Calculated properties

1. L12 Fe₃Ga in Pm3̄m, No. 221, Be_Fe defect, 8.33% Be doping: PBEsol density of states within about 0.4 eV of the Fermi energy 0.650 states/eV per atom, spin polarization ratio near the Fermi energy -38.60 %, total magnetization of the cell 24.08 μB, maximum atom-resolved spin moment 2.311 μB
2. Cu3Au-type Ni₃In, Ge_In defect, 25% Ge doping: PBEsol density of states within about 0.4 eV of the Fermi energy 1.064 states/eV per atom, spin polarization ratio near the Fermi energy -22.66 %, total magnetization of the cell 2.141 μB, maximum atom-resolved spin moment 0.197 μB
3. La₂CoSi in R3m, No. 160, (112̄0)-oriented surface, film thickness 10.1 Å: PBEsol density of states within about 0.2 eV of the Fermi energy 0.976 states/eV per atom
4. CsAlTe₂ in I4/mcm, No. 140, (1 0 0)-oriented surface, film thickness 4.5 Å: LAK (remark: doubtful: it includes the strain energy of another functional's geometry) γ_surf 0.23 J m⁻²
5. Rb2LiCrBr6 in P-3m1, (10-10) surface, 6.3 Å film: MS1 maximum atom-resolved spin moment 2.959 μB
6. InGaWO₆ in P4̄2₁m, No. 113, (1 0 0)-oriented surface, film thickness 7.0 Å: HSE06 mean nearest-neighbour distance 1.857 angstrom, z_max − z_min of the slab's atomic positions 6.996 angstrom, minimum distance between any two atoms 1.776 angstrom
7. Mg₁₄YMn in P6̄m2, No. 187, Li_Mg defect (next to 12 Mg), site fraction 1/42: PBEsol density of states within about 0.4 eV of the Fermi energy 0.565 states/eV per atom, spin polarization ratio near the Fermi energy -17.71 %, total magnetization of the cell 13.07 μB, maximum atom-resolved spin moment 4.007 μB
8. WRuCu2Al6 in Amm2, (010) surface, 4.3 Å film: HISS+SOC (remark: doubtful) density of states within about 0.2 eV of the Fermi energy 0.238 states/eV per atom
9. GaAl5N6 in Amm2, neutral Al vacancy (site 4 of 5), 48-atom cell: PBEsol theoretical largest gap near EF 2.834 eV, theoretical gap between the highest occupied and lowest unoccupied levels 0.000 eV
10. Y₂NiZnO₆ in R3̄, No. 148, (112̄0)-oriented surface, film thickness 10.9 Å: HSE06 electron affinity χ 5.20 eV
11. CaPtPdGa₂ in P4/nmm, No. 129, (1 0 0)-oriented surface, film thickness 6.1 Å: PBEsol γ_surf 1.16 J m⁻²
12. 1T-HfTe2 in P-3m1, Ta substituting for Hf, 1 in 9: LDA density of states within about 0.4 eV of the Fermi energy 0.349 states/eV per atom
13. cadmium selenide in P4₂/mnm, No. 136, (0 0 1)-oriented surface, film thickness 6.5 Å: r2SCAN γ_surf 0.40 J m⁻²
14. PdNi₃Se₆ in R3, No. 146, neutral Pdᵢ defect, supercell size: 30 atoms: r2SCAN density of states within about 0.4 eV of the Fermi energy 0.569 states/eV per atom
15. InAlPAs in Cm, No. 8, (0 1 0)-oriented surface, film thickness 6.1 Å: PET-OMAD-S (machine-learned potential) γ_surf 0.76 J m⁻²
16. manganese dioxide in I4/m, No. 87, (1 1 0)-oriented surface, film thickness 20.6 Å: PBEsol (remark: not the ground state) electron affinity χ 6.71 eV; vs experimental value: MnO2 (β, P42/mnm): electron affinity 5.29 eV (pyrolytic, high vacuum after heat treatment)